DFT results

Q: What does r²SCAN give for the 11 O atoms (those within 4 Å of the defect) at an O vacancy (charge +2; the missing O was bonded to 4 In; nearest metals In at 2.3 Å, In at 2.4 Å, In at 2.5 Å, In at 2.8 Å and In at 3.0 Å) in amorphous In-Ga oxide (In:Ga = 2:1) (remark: not checked against measurements; a learned potential made the glass; without the cell's charged background, about 0.2 eV higher per unit of positive charge)?
A: The initial-state ⟨EB(defect) − EB(no defect)⟩ for the O 1s level of the same atoms is 0.24 eV.

Task: estimate the r²SCAN result for the 13 O atoms (those within 4 Å of the defect) at an O vacancy holding one H (charge +1; as H on metal; the missing O was bonded to 3 In and 1 Zn; nearest metals In at 2.0 Å, Zn at 2.2 Å, In at 2.2 Å, In at 2.7 Å and Zn at 3.3 Å) in a-InZnO (In:Zn = 2:1) (remark: not checked against measurements; a learned potential made the glass; without the cell's charged background, about 0.2 eV higher per unit of positive charge).
Answer: initial-state ⟨EB(defect) − EB(no defect)⟩ for the O 1s level of the same atoms 0.06 eV

Q: What does r²SCAN give for the 12 non-hydroxyl O atoms (those within 4 Å of the defect) at interstitial H (charge -1; as a hydroxyl; nearest metals Ga at 2.3 Å, Zn at 2.6 Å, In at 2.7 Å, Ga at 2.8 Å and In at 2.8 Å) in amorphous phase of In-Ga-Zn-O with 3:1:2 cation stoichiometry (remark: not checked against measurements; a learned potential made the glass; it may ionize in a larger cell; metals trap two of the electrons, and in HSE06 such forms are almost never as stable as charge +1; without the cell's charged background, about 0.2 eV higher per unit of positive charge)?
A: The initial-state ⟨EB(defect) − EB(no defect)⟩ for the O 1s level of the same atoms is -0.09 eV.

Q: What does r²SCAN give for the 14 O atoms (those within 4 Å of the defect) at an O vacancy (charge 0; the missing O was bonded to 1 In and 2 Ga; nearest metals In at 1.4 Å, Ga at 1.8 Å, Ga at 2.3 Å, In at 3.5 Å and In at 3.5 Å) in amorphous phase of In-Ga-Zn-O with 3:1:1 cation stoichiometry (remark: not checked against measurements; a learned potential made the glass; it may ionize in a larger cell)?
A: The initial-state ⟨EB(defect) − EB(no defect)⟩ for the O 1s level of the same atoms is 0.08 eV.

Q: What does r²SCAN give for the 18 O atoms (those within 4 Å of the defect) at an O vacancy with one H 3.9 Å away (charge -1; as H on metal; the missing O was bonded to 1 In and 3 Zn; the metals nearest to the vacant site are In at 1.7 Å, Zn at 1.8 Å, In at 2.4 Å, In at 2.5 Å and Zn at 3.2 Å) in a-InZnO (In:Zn = 1:2) (remark: not checked against measurements; a learned potential made the glass; it may ionize in a larger cell; metals trap two of the electrons, and in HSE06 such forms are almost never as stable as charge +1; includes a lasting rearrangement of the glass; without the cell's charged background, about 0.2 eV higher per unit of positive charge)?
A: The initial-state ⟨EB(defect) − EB(no defect)⟩ for the O 1s level of the same atoms is -0.05 eV.

Q: What does r²SCAN give for the 15 non-hydroxyl O atoms (those within 4 Å of the defect) at interstitial H (charge -1; as a hydroxyl; nearest metals Ga at 2.5 Å, Ga at 2.6 Å, Ga at 2.8 Å, Ga at 3.0 Å and Ga at 3.2 Å) in a-InGaO (In:Ga = 1:5) (remark: not checked against measurements; a learned potential made the glass; metals trap two of the electrons, and in HSE06 such forms are almost never as stable as charge +1; includes a lasting rearrangement of the glass; without the cell's charged background, about 0.2 eV higher per unit of positive charge)?
A: The initial-state ⟨EB(defect) − EB(no defect)⟩ for the O 1s level of the same atoms is -0.09 eV.

Task: estimate the r²SCAN result for the 18 non-hydroxyl O atoms (those within 4 Å of the defect) at an O vacancy holding two H (charge +2; as one H on metal and a hydroxyl; the missing O was bonded to 2 In and 2 Zn; nearest metals In at 1.9 Å, Zn at 2.1 Å, Zn at 2.2 Å, In at 2.6 Å and Zn at 3.7 Å) in amorphous phase of In-Ga-Zn-O with 5:1:3 cation stoichiometry (remark: not checked against measurements; a learned potential made the glass; without the cell's charged background, about 0.2 eV higher per unit of positive charge).
Answer: initial-state ⟨EB(defect) − EB(no defect)⟩ for the O 1s level of the same atoms 0.16 eV

Task: estimate the r²SCAN result for the 13 non-hydroxyl O atoms (those within 4 Å of the defect) at interstitial H (charge -1; as a hydroxyl; nearest metals Zn at 2.4 Å, Zn at 2.5 Å, Ga at 2.6 Å, Ga at 2.7 Å and Zn at 2.7 Å) in a-GaZnO (Ga:Zn = 1:1) (remark: not checked against measurements; a learned potential made the glass; metals trap two of the electrons; includes a lasting rearrangement of the glass; without the cell's charged background, about 0.2 eV higher per unit of positive charge).
Answer: initial-state ⟨EB(defect) − EB(no defect)⟩ for the O 1s level of the same atoms -0.12 eV

Task: estimate the r²SCAN result for the 12 non-hydroxyl O atoms (those within 4 Å of the defect) at interstitial H (charge +1; as a hydroxyl; nearest metals Ga at 2.4 Å, Ga at 2.5 Å, Ga at 2.9 Å, Ga at 3.1 Å and Zn at 3.3 Å) in a-GaZnO (Ga:Zn = 5:1) (remark: not checked against measurements; a learned potential made the glass; without the cell's charged background, about 0.2 eV higher per unit of positive charge).
Answer: initial-state ⟨EB(defect) − EB(no defect)⟩ for the O 1s level of the same atoms 0.12 eV

Q: What does r²SCAN give for the 12 O atoms (those within 4 Å of the defect) at an O vacancy (charge +2; the missing O was bonded to 3 In and 1 Zn; nearest metals In at 2.2 Å, In at 2.4 Å, In at 2.4 Å, Zn at 2.9 Å and Ga at 3.5 Å) in amorphous phase of In-Ga-Zn-O with 2:1:1 cation stoichiometry (remark: not checked against measurements; a learned potential made the glass; includes a lasting rearrangement of the glass; without the cell's charged background, about 0.2 eV higher per unit of positive charge)?
A: The initial-state ⟨EB(defect) − EB(no defect)⟩ for the O 1s level of the same atoms is 0.23 eV.

Q: What does r²SCAN give for the 12 non-hydroxyl O atoms (those within 4 Å of the defect) at interstitial H (charge +1; as a hydroxyl; nearest metals Zn at 2.2 Å, Zn at 2.4 Å, Zn at 2.4 Å, Zn at 2.7 Å and In at 2.7 Å) in a-InZnO (In:Zn = 1:5) (remark: not checked against measurements; a learned potential made the glass; includes a lasting rearrangement of the glass; without the cell's charged background, about 0.2 eV higher per unit of positive charge)?
A: The initial-state ⟨EB(defect) − EB(no defect)⟩ for the O 1s level of the same atoms is 0.26 eV.

Task: estimate the r²SCAN result for the 9 O atoms (those within 4 Å of the defect) at an O vacancy (charge +2; the missing O was bonded to 1 Ga and 2 Zn; nearest metals Zn at 1.8 Å, Zn at 1.8 Å, Ga at 2.9 Å, Zn at 3.1 Å and Zn at 3.5 Å) in a-GaZnO (Ga:Zn = 1:5) (remark: not checked against measurements; a learned potential made the glass; without the cell's charged background, about 0.2 eV higher per unit of positive charge).
Answer: initial-state ⟨EB(defect) − EB(no defect)⟩ for the O 1s level of the same atoms 0.20 eV